Formula & Symmetry & System & Method & Remark & Result \\
\hline
Bi1 Te2 Y1 & P3m1, No. 156 & shear strain of +3.6% between the [1-100] and [0001] directions & DFT-LDA & doubtful & DOS within ~0.4 eV of E$_F$ 0.495 states/eV per atom \\
Br1 F5 Pb3 & Cmc2$_1$, No. 36 & pressure: 4.5 GPa & DFT (PBEsol) & - & atomic volume 17 Å³/atom \\